{"formula": "Al3Mg9Ca", "sg": "C2/m", "xc": "r²SCAN", "plasma energy [eV]": 4.84, "r.m.s. Fermi speed [×10⁵ m/s]": 7.11, "ρλ [×10⁻¹⁶ Ω m²]": 16.1, "smallest principal plasma frequency [eV]": 4.46, "highest plasma frequency ωp in any direction [eV]": 5.44, "figure of merit ρλ along the optimal transport axis [×10⁻¹⁶ Ω m²]": 13.7}
{"formula": "CoSeI", "sg": "Pmmn", "xc": "r2SCAN+rVV10", "plasma energy [eV]": 2.01, "r.m.s. Fermi speed [×10⁵ m/s]": 3.67, "ρλ [×10⁻¹⁶ Ω m²]": 50.2, "smallest principal plasma frequency [eV]": 0.75, "highest plasma frequency ωp in any direction [eV]": 3.19, "figure of merit ρλ along the optimal transport axis [×10⁻¹⁶ Ω m²]": 22.0}
{"formula": "InCu8Mg3", "sg": "P3m1", "xc": "r²SCAN", "plasma energy [eV]": 5.38, "r.m.s. Fermi speed [×10⁵ m/s]": 7.07, "ρλ [×10⁻¹⁶ Ω m²]": 13.1, "smallest principal plasma frequency [eV]": 4.32, "highest plasma frequency ωp in any direction [eV]": 5.84, "figure of merit ρλ along the optimal transport axis [×10⁻¹⁶ Ω m²]": 11.5}
{"formula": "IrNi4Co5", "sg": "P1", "xc": "r²SCAN", "plasma energy [eV]": 4.44, "r.m.s. Fermi speed [×10⁵ m/s]": 3.38, "ρλ [×10⁻¹⁶ Ω m²]": 11.4, "smallest principal plasma frequency [eV]": 4.28, "highest plasma frequency ωp in any direction [eV]": 4.54, "figure of merit ρλ along the optimal transport axis [×10⁻¹⁶ Ω m²]": 10.0}